Computed values

We ran hybrid DFT (HSE06) on Se on S's site next to interstitial H in 2H-MoS2 (P63/mmc) (2H polytype, at the measured lattice, charge 0, C1 symmetry, local vibrational mode: the 2nd highest of 3, a bend or wag of H across its bond to S) and found that its harmonic frequency is 651 cm-1.

When an H atom (of a hydroxyl; nearest O at 0.980 and 2.06 Å; its O has Ga at 1.96 Å (which has 4 O), Zn at 2.07 Å (4 O), Ga at 2.09 Å (4 O)) at interstitial H (charge -1; as a hydroxyl; nearest metals Ga at 2.3 Å, Ga at 2.6 Å, Zn at 2.6 Å, Ga at 2.7 Å and In at 2.9 Å) in In-Ga-Zn oxide (amorphous, 3:2:1 metal atomic ratio) is calculated with LAK on r²SCAN geometries (remark: such values missed their lab check, which had only other elements; a learned potential made the glass; it may ionize in a larger cell; metals trap two of the electrons, and in HSE06 such forms are almost never as stable as charge +1), the ²H quadrupole coupling constant C_Q is 0.251 MHz and the electric field gradient asymmetry parameter is 0.05.

When the gas-phase dissociative electron attachment e⁻ + ZnCl2(SMe2) → ZnCl(SMe2)⁻ (as loosely held pieces) + Cl is calculated with CCSD(T)//ωB97X-D3(BJ) (remark: not checked against measurements), the thermochemical reaction threshold ΔE(0 K) is 2.73 eV.

We ran DFT (PBEsol) on the Zn interstitial in BN (F-43m) (in the lowest form on its migration path) (remark: not checked against measurements) and found that its relaxation volume of the defect with charge 0 is 20.2 Å^3.

When a surface O atom (bonded to 2 H and Zn; donating 2 H bonds to O; 0.5 Å above the adsorbate-free surface's top heavy atom) beside reacted SiHMe3 (split into C3H9Si (on O) and H (on Zn)) on hydroxyl-covered wurtzite-type ZnO(0001) bearing 5.6 bridge-bonded OH groups per square nanometer (coverage 0.92 per nm²) is calculated with r²SCAN ΔSCF on r²SCAN+rVV10 geometries (remark: its lab check passed, but had no case like this; the slab has an unscreened polarization field; other products may be lower), the O 1s final-state shift vs. the substrate line is 1.76 eV.

When the complex formed by B substituting for Mg and Na substituting for Mg in MgO (Fm-3m) (charge +1, spin 1/2, about C1 symmetry, nucleus: Mg with 6 O at 2.02 to 2.15 Å, 2.02 Å from the atom with the most spin) is calculated with r²SCAN on HSE06 geometries (remark: the sign means little, as η is near 1), the ²⁵Mg quadrupolar coupling constant C_Q is -3.75 MHz.

When the complex formed by Ge substituting for Ga and Li substituting for Ga in wurtzite GaN (P6_3mc) (in its lowest form at each charge) is calculated with hybrid DFT (HSE06) (remark: not checked against measurements), the lowest principal elastic dipole moment at charge 0 (positive sign: defect expands the lattice) is -1.0 eV, the P_2 (q = 0), elastic dipole tensor eigenvalue with P_1 ≤ P_2 ≤ P_3 (positive for expansion) is 2.3 eV and the P_1 in the 0 charge state (elastic dipole principal values ordered P_1 ≥ P_2 ≥ P_3, positive for dilatation of the crystal) is 2.3 eV.

We ran r²SCAN ΔSCF on r²SCAN+rVV10 geometries on a surface Ta atom (bonded to 10 Ta, and to 2 C of the adsorbate; 0.1 Å above the adsorbate-free surface's top heavy atom; one of 2 alike) beside intact adsorbed pyridine on clean (110) surface of tantalum (coverage 0.81 per nm²) (remark: its lab check passed, but had no case like this) and found that its Ta 4f7/2 core-level binding energy (CLBE, Fermi-level reference, aligned to one measured peak) is 22.08 eV, its Ta 4f7/2 core-level shift with respect to the substrate line is 0.51 eV, its Ta 4f7/2 initial-state shift vs. the substrate line is 0.55 eV and its Ta 4f7/2 final-state shift vs. the substrate line is -0.04 eV.

We ran r²SCAN+rVV10//rev-vdW-DF2 on the Al(CH3)BrCl* → Al(CH3)Cl* + Br* step on Al-terminated D0₂₃-ZrAl3(110) (remark: this method puts whole depositions too far uphill) and found that its reaction energy for separately adsorbed reactants and products is -0.05 eV.

We ran PBEsol on HSE06 geometries on an O vacancy with 2 N in place of 2 O beside it (charge +3; spin moment 1 μB; 0.5 Å into the amorphous Al2O3 from the interface; nearest its centre are N at 0.7 Å, N at 1.1 Å and Al at 2.0 Å) in a stack of a-Al2O3/a-InGaZnO4 stack (remark: atoms' shifts narrowly missed their lab check; one small model of the interface; includes a wider rearrangement of the stack; an unsure alignment; atoms move off their sites) and found that its initial-state O 1s BE with the defect minus that without it, for one atom 4.2 Å from the defect center is 0.95 eV.

When the surface step HfNBr3* + H* → HfNBr2* + HBr* on the Hf/N-terminated (100) face of HfN is calculated with harmonic transition-state theory on optB88-vdW//rev-vdW-DF2 (remark: the same calculation in rev-vdW-DF2 missed its lab check on barriers; freeing the products takes more than this barrier; a much lower path may exist; the path's real top is probably higher; only an estimate, as no saddle converged; a reactant or product has no intact minimum), the lg(k_f/s⁻¹) at 200 °C, site-normalised, unit coverages is -17.2, the lg(k_f/s⁻¹) at 300 °C, site-normalised, unit coverages is -11.9 and the lg(k_f/s⁻¹) at 400 °C, site-normalised, unit coverages is -8.2.

We ran transition-state theory on r²SCAN+rVV10 on a lone Os ad-atom on Pt(111) (remark: this method missed its lab check on barriers) and found that its per-path rate constant for hopping in the lowest-barrier direction at 25 °C is 2.6e+06 s⁻¹, its per-path rate constant for hopping in the lowest-barrier direction at 100 °C is 4.3e+07 s⁻¹, its per-path rate constant for hopping in the lowest-barrier direction at 250 °C is 1.1e+09 s⁻¹ and its per-path rate constant for hopping in the lowest-barrier direction at 400 °C is 6.3e+09 s⁻¹.

When the reaction Ru(C6H6)(chd)(g) + 8 H2(g) → Ru(s) + C6H6(g) + 6 CH4(g) (chd: 1,3-cyclohexadiene) is calculated with CCSD(T) with measured sublimation enthalpies, the Δ_rH(298 K) is -6.43 eV.

When the complex formed by Al substituting for Si and P substituting for Si in hafnon (HfSiO4) (charge 0, atom: Al with 4 O at 1.72 to 1.73 Å, part of the defect) is calculated with HSE06 ΔSCF on r²SCAN geometries (remark: such values missed their lab check, which had only other elements), the Al 2p XPS chemical shift vs. Al on the Si site (q = -1) is 0.29 eV.

When F on O's site next to La on Zr's site in HfZrO4 (Pc) (polar orthorhombic phase, Hf and Zr in alternate (001) planes, charge -1, spin 1/2, on the O site with 1 Hf and 2 Zr at a mean 2.11 Å, about C1 symmetry, nucleus: Hf with 7 O at 2.04 to 2.25 Å, 3.48 Å from the atom with the most spin) is calculated with PBEsol on HSE06 geometries (remark: this charge is never the stable one), the N↑ − N↓ in the atom's Voronoi cell is 0.010 electrons.

When the reaction SiH3N(CH3)2* → SiH2N(CH3)2* + H* on Si-terminated Mo3Si(110) precovered with 14.8 F per nm² (1.35 nm² cell) is calculated with harmonic transition-state theory on rev-vdW-DF2 (remark: this method missed its lab check on clean surfaces' barriers; the surface itself rearranges; the layer rearranges into a lower form than its reference; an adsorbed state may be short-lived; it may split as it lands; counts from the reactant's rearranged layer; the top may be too high, as its layer is in a higher form than the reactant's; may include a further rebuilding of the surface; the saddle is mainly another motion than the bond's breaking; may be too fast, as any rise to the separated fragments isn't counted), the decadic logarithm of the forward rate coefficient in s⁻¹ at 200 °C is 3.3, the decadic logarithm of the forward rate coefficient in s⁻¹ at 300 °C is 4.9 and the decadic logarithm of the forward rate coefficient in s⁻¹ at 400 °C is 6.0.